{"compound": "the gas-phase dissociative ionization e⁻ + B(SiMe3)Cl2 → B(SiMe3)Cl⁺ + Cl + 2 e⁻", "method": "r²SCAN-D4//ωB97X-D3(BJ)", "remark": "not checked against measurements", "thermodynamic energy threshold E_thr at 0 K [eV]": 11.41}
{"compound": "a-InGaZnO4 containing one V_O", "system": "168-atom model no. 4", "method": "HISS + transition-state theory with r²SCAN prefactors", "remark": "a learned potential made the glass; not checked against measurements; the highest saddle's energy is only estimated", "log10 of the defect diffusion coefficient in cm²/s at 100 °C, with the Fermi level at the CBM and trapping at charge 0": -23.3, "log10 of the defect diffusion coefficient in cm²/s at 200 °C, with the Fermi level at the CBM and trapping at charge 0": -18.7, "log10 of the defect diffusion coefficient in cm²/s at 300 °C, with the Fermi level at the CBM and trapping at charge 0": -15.7, "log10 of the defect diffusion coefficient in cm²/s at 400 °C, with the Fermi level at the CBM and trapping at charge 0": -13.6}
{"compound": "isolated slab with 5 metal-atom layers built from bulk ferroelectric Pca21 Hf0.5Zr0.5O2 in the (111) orientation", "system": "polar axis c, Hf and Zr in alternate planes, at -3% biaxial strain, with 1 × (OH⁻ added on the positive face and H⁺ added on the negative face) per 43 Å² cell", "method": "r²SCAN+rVV10", "remark": "not checked against measurements; rough, as the bare film leaves this phase", "formation energy per pair of surface charges from the clean film and H2O (negative when energetically favoured) [eV]": -1.683}
{"compound": "isolated slab with 8 metal-atom layers built from bulk ferroelectric Pca21 ZrO2 in the (011) orientation", "system": "[001] polar axis, oxygen replaced with nitrogen on the positive face and with fluorine on the negative, 1 per face per 38 Å² cell", "method": "one-shot HSE06 on r²SCAN+rVV10 orbitals and geometries", "remark": "not checked against measurements", "surface energy σ (mean of both faces, relative to the crystal and free HF and NH3 and H2O at 0 K) [J m-2]": 1.59, "energy relative to the bulk monoclinic (P21/c) phase and free HF and NH3 and H2O at 0 K [meV per cation]": 530.8, "bulk energy of the parent phase with respect to monoclinic P21/c bulk [meV per cation]": 62.4}
{"compound": "missing Si atom close to the SiO2/Si(110) heterointerface", "system": "8.6 Å on the Si side of interface 1, site bonded to 4 Si atoms", "method": "r2SCAN meta-GGA", "remark": "one site in one model; the same calculation in HSE06 missed its lab check", "(0/-1) charge transition level above the Si VBM [eV]": 0.51, "(-1/-2) charge transition level above the Si VBM [eV]": 0.71}
{"compound": "amorphous AlF3", "system": "reaction Al(acac)2* + F* + Sn(acac)2(g) → Al(acac)3* + SnF(acac)(g) at a top Al atom (originally bonded to 5 F), surface area of 1.39 nm² per cell", "method": "ωB97M-V//r²SCAN+rVV10", "remark": "not checked against measurements; a state may be metastable; crowded by its periodic images; one site of one small amorphous model", "energy of reaction for ligand uptake [eV]": 0.53}
{"compound": "interstitial O at the asymmetric 52.2° grain boundary (3 -4 0)/(2 -11 10) (Σ75) in bcc W", "system": "site ranked 106 of 117 from the most stable by a learned potential, 0.66 solute atoms per nm²", "method": "r2SCAN meta-GGA", "remark": "not checked against measurements; it moved off that site as it relaxed", "solute segregation energy with respect to the most stable solute site in bulk W (negative for attraction) [eV]": -1.15}
{"compound": "a-Si2N2O", "system": "reaction Si-N + HF → Si-F + H-N of one molecule with one Si-N bond, a single typical 1.75 Å bond between the attacked Si (bound to 4 N) and the leaving N (bound to 3 Si, angles to the bond 109° and 121°)", "method": "r²SCAN+rVV10", "remark": "barely checked against measurements; a learned potential made the glass; probably about 0.2 eV too low, to judge by coupled cluster on molecules; the attacked bond doesn't fully break", "ΔE‡ (relative to the separated gas molecule and glass) [eV]": 1.49, "transition-state energy above the molecule's lowest state beside the bond [eV]": 1.94}
{"compound": "the reaction Ru(dmbd)(CO)3* → Ru(CH3C(CH)C(CH2)CH3)(CO)3* + H* on Ru(0001) precovered with 7.5 O per nm²", "system": "1.59 nm² cell, dmbd: 2,3-dimethylbutadiene", "method": "rev-vdW-DF2", "remark": "this method missed its lab check on clean surfaces' barriers; it binds differently on the clean surface", "coverage-induced shift of the transition-state energy from its clean-surface value, both relative to the gas phase [eV]": 2.05}
{"compound": "polar orthorhombic (Pca21) HfO2 with Ce on 6.25% of the cation sites", "system": "clamped to the polar phase's (111) plane at -2% biaxial strain, in its own lowest orientation, one quasi-random Hf30Ce2O64 cell", "method": "DFT-LDA", "remark": "not checked against measurements", "computed VBM–CBM gap (counting any defect levels) [eV]": 2.24}
{"compound": "2H-tungsten disulfide", "space_group": "P6_3/mmc", "system": "Ir-on-W substitution (Ir_W)", "method": "DD-RSH-CAM", "Ir–S nearest-neighbour bond length for charge +1 [Å]": 2.33, "iridium displacement from the lattice site in the +1 charge state [Å]": 0.28, "Ir–S nearest-neighbour bond length for charge 0 [Å]": 2.28, "iridium displacement from the lattice site in the 0 charge state [Å]": 0.51, "Ir–S nearest-neighbour bond length for charge -1 [Å]": 2.29, "iridium displacement from the lattice site in the -1 charge state [Å]": 0.58}
{"compound": "HfB2", "space_group": "P6/mmm", "system": "slip by [0001] on (11-20), between atomic planes 1.57 Å apart", "method": "LDA on r²SCAN geometries", "remark": "not checked against measurements", "unstable stacking energy, atoms relaxed laterally as well as along the fault normal [mJ/m²]": 3840}